(0 1 0)-oriented AgCoF4 surface (Cmmm, orthorhombic), 7.2-Å-thick slab / PBEsol (remark: not the ground state) / largest local spin magnetic moment μ_spin: 2.913 μ_B
Ag2HgGeS2Se2 (Fmm2, orthorhombic), Cl_Se, 1-in-8 replacement / PBEsol+D3(BJ) (remark: doubtful: it includes the strain energy of another functional's geometry) / substitutional energy: 0.07 eV
monoclinic InVO4 (C2/m, monoclinic), Hf_V (site 1 of 2), 1-in-4 replacement / HSE06 (remark: doubtful: two programs disagree under PBEsol) / substitutional energy: 0.33 eV
chalcopyrite-type BeSiP2 / DD-RSH-CAM / calculated largest spacing between adjacent energy levels near the Fermi level: 1.954 eV / calculated gap between the highest occupied and lowest unoccupied levels: 1.954 eV
chalcopyrite AgAlS2 (I-42d) / HSE06 / formation enthalpy: -0.90 eV/atom
KLiSe (P4/nmm, tetragonal) / SCAN0 / calculated bandgap energy: 4.66 eV
RhNi2Te6 (P-31m, trigonal) / PET-OMat-S (machine-learned potential) / elastic stiffness constant C44: 11.97 GPa / Poisson's ratio (Voigt–Reuss–Hill average): 0.328 / longitudinal wave speed cL in a polycrystal: 3.088 km/s / shear sound speed (polycrystalline): 1.561 km/s / Debye temperature (elastic): 181.1 K
ordered W2.5Mo0.5Al (P-4m2, tetragonal), V_Mo^{0}, vs. pure elements, 32 atoms/cell / PET-OMat-S (machine-learned potential) / E_f: 3.12 eV
Ti5NbC3N3 (P3m1, trigonal), P_N (site 3 of 3), 1-in-12 replacement / r2SCAN / unit-cell edge length a: 3.067 angstrom / unit-cell parameter c: 15.09 angstrom / average bond length at the dopant site (6 nearest neighbors): 2.312 angstrom / relative variation of the volume per atom: 2.367 %
Si3GeS8 (I-42m) / rev-vdW-DF2 / formation enthalpy: -0.63 eV/atom
(0 0 1)-oriented ε1-Cu3Ge surface, 4.5-Å-thick slab / r2SCAN / calculated bandgap energy: 0.00 eV
Mg2NiBr6 (C2/m, monoclinic), Te_Br (next to 2 Mg and 1 Ni), 1-in-18 replacement / r2SCAN+rVV10 / unit-cell edge length a: 14.33 angstrom / lattice parameter b: 3.779 angstrom / unit-cell parameter c: 8.914 angstrom / average bond length at the dopant site (3 nearest neighbors): 2.741 angstrom / relative variation of the volume per atom: 1.647 %
Zr2Ti2GeSi (P4mm, tetragonal), Si_Ge^{0}, supercell size: 24 atoms / HSE06 / electronic density of states near the Fermi level (within about 0.4 eV): 0.630 states/eV per atom
Zr2PS2 (R-3m, rhombohedral), C_S, 1-in-14 replacement / r2SCAN+SOC (remark: doubtful: it includes the strain energy of another functional's geometry) / substitutional energy: 3.53 eV
TiTaMoRh (F-43m), Mn substituting for Mo, 1 in 8 / r2SCAN / electronic density of states near the Fermi level (within about 0.4 eV): 0.583 states/eV per atom
Cu3AsS4 (I-42m, tetragonal) / r2SCAN+rVV10 (remark: doubtful: the average over energy may be far from the value at the Fermi level itself, and can even change the other way) / electronic density of states near the Fermi level (within about 0.4 eV): 0.175 states/eV per atom
KAg3ZrSe4 (P-43m, cubic) / LAK / calculated bandgap energy: 1.60 eV
(0 0 1)-oriented Pd5Se2 surface (C2/c, monoclinic), 10.9-Å-thick slab / optB88-vdW / work function Φ: 5.08 eV
SrCaMnBiO6 (Cm, monoclinic) / PBEsol / formation enthalpy: -2.10 eV/atom
Sc2CoGa, (110) film, slab thickness of about 9 Å / HSEsol (remark: not the ground state) / electronic density of states near the Fermi level (within about 0.2 eV): 0.267 states/eV per atom / spin polarization ratio near the Fermi energy: -20.12 % / largest local spin magnetic moment μ_spin: 1.779 μ_B
(1 0 0)-oriented Mg8Pd2Sn3 surface (Cmmm, orthorhombic), 4.3-Å-thick slab / optB86b-vdW (remark: doubtful: it includes the strain energy of another functional's geometry) / γ_surf: 0.69 J/m^2
atokite (Pd3Sn), Zn_Pd, 1-in-24 replacement / HSE06 / calculated gap between the highest occupied and lowest unoccupied levels: 0.000 eV
IrGe4 (C2/c, monoclinic), V_Ir^{0}, supercell size: 30 atoms / r2SCAN / mean outward relaxation of the nearest neighbours around the defect: -0.223 angstrom / max. displacement of host atoms: 0.568 angstrom
(11-20)-oriented Sc4ZnC2Bi surface (P-6m2, hexagonal), 6.7-Å-thick slab / PBEsol / electronic density of states near the Fermi level (within about 0.2 eV): 0.458 states/eV per atom